Crystal, Space group, System, measured, Functional, Remark, Result
Ga5AlP6, P3m1, "Cd_Al defect, substitution level 1/4", -, DFT (PBE), -, "lattice parameter a 3.888 angstrom; unit cell dimension c 19.30 angstrom; doped-site bond distance d_avg, averaged over the 4 nearest neighbours 2.518 angstrom; atomic volume change ΔΩ/Ω_0 0.805 %"
Si2COS, Cc, -, -, DFT (PBEsol), -, V/N 16 Å³ per atom
PbSnSeTe, R3m, "(11-20) surface, 6.6 Å film", -, DFT (PBEsol), -, ionisation energy 4.4 eV
Mg2Zn2S3Se, P3m1, "Sb substituting for S (next to 1 Mg and 3 Zn), under +1.6% of biaxial strain in the (0001) plane (on the ordered crystal's own axes), 16.7% Sb", -, DFT-LDA, doubtful, total magnetization of the cell 0.304 μB; largest local magnetic moment (spin contribution) 0.246 μB
rock-salt AlN(110) surface, -, 7.2 Å slab, "AlN (P63mc): ionisation energy 9.5 eV (air-exposed epitaxial film, unchanged after sputter and anneal, synchrotron ARUPS)", HSEsol, -, ionisation energy 5.3 eV
ordered W0.5Mo0.5S2, C2/m, "atomically thin sheet, 1L", -, TPSS, -, electron affinity (EA) 4.0 eV
ordered Ta3Sn0.5Ge0.5, Pm-3, "V_Ta (q = 0) defect, 32-atom simulation cell", -, DFT (PBEsol), doubtful, mean density of states in a window of roughly ±0.4 eV centred on E_F 0.850 states/eV per atom
alpha-quartz SiO2, -, "Sb_Si defect, substitution level 1/9", -, DFT (PBE), -, total magnetization of the cell 1 μB; largest local magnetic moment (spin contribution) 0.505 μB
IrPtGe2(100) surface, Pmn21, 5.5 Å slab, -, DFT-LDA, -, surface energy 1.8 J m-2
InAlS3, R32, "Ge_In defect, substitution level 1/6", -, DFT (PBE), doubtful, total magnetization of the cell 0.247 μB; largest local magnetic moment (spin contribution) 0.046 μB
wurtzite ZnO(10-10) surface, P63mc, 11.4 Å slab, -, DFT (PBEsol), -, surface energy 1.2 J m-2
ZrNCl, -, "I_Cl defect in a sheet, substitution level 1/8", -, DFT (PBEsol), -, substitutional energy 0.9 eV
Sn3PbSe4, Pm-3m, -, -, DFT (PBEsol), doubtful: the result may have an error that comes from the set-up or the analysis, shear modulus (VRH average) 30.69 GPa; E_VRH 78.17 GPa; isotropic Poisson ratio (VRH) 0.273; longitudinal wave speed c_L in a polycrystal 3.796 km/s; S-wave velocity of the polycrystalline material 2.120 km/s; Debye temperature from elastic wave velocities 235.0 K
LaPt2GeSi, Pmm2, -, -, PET-OMat-S (machine-learned potential), -, frequency of the lowest Γ-point optical mode (negative values denote imaginary frequencies) 42.60 cm^-1
In, -, "(100) thin film, roughly 8 Å in thickness, outermost In sites occupied by Al", -, DFT (PBEsol), -, workfunction 4.1 eV
In4Ga2As3P3, P1, -, -, r2SCAN meta-GGA, -, mean nearest-neighbour (NN) distance of arsenic for a coordination number of 4 2.577 angstrom
GeAsSe, Pnna, "atomically thin sheet, 1L", -, PBE+D3(BJ), -, average nearest-neighbour interatomic distance 2.409 angstrom; thickness between the outermost atoms 3.432 angstrom; lattice parameter a 5.040 angstrom; unit-cell parameter b 10.25 angstrom
Pt2Al3, P-3m1, "In_Al defect (11-fold site), substitution level 1/18", -, r2SCAN meta-GGA, -, "lattice parameter a 4.221 angstrom; unit cell dimension c 5.234 angstrom; doped-site bond distance d_avg, averaged over the 11 nearest neighbours 2.883 angstrom; atomic volume change ΔΩ/Ω_0 1.487 %"
NbMoN2, P-6m2, "V_Nb (q = 0) defect, 36-atom simulation cell", -, DFT (PBEsol), -, mean density of states in a window of roughly ±0.4 eV centred on E_F 0.432 states/eV per atom
SnTaVS6, P312, -, -, PBE+D3(BJ), -, V/N 20 Å³ per atom
HfTe2, -, "neutral Hf vacancy in a sheet, 36-atom cell", -, DFT-LDA, -, workfunction 5.4 eV
ScIn2AlO6, R3, -, -, LDA (VWN), -, conduction-band effective mass 0.33 m_0
HfN, P63/mmc, "O_i (q = 0) defect, biaxially strained by -3% in the (0001) plane, cell of 36 atoms", -, DFT (PBE), -, maximum atomic displacement in the host lattice 0.261 angstrom
ordered Zr0.25Ti0.75Si2, Amm2, "V_Si (q = 0) defect (next to 2 Si, 4 Ti and 2 Zr), 36-atom simulation cell", -, r2SCAN meta-GGA, -, average nearest-neighbor outward relaxation at the defect site -0.062 angstrom; maximum atomic displacement in the host lattice 0.503 angstrom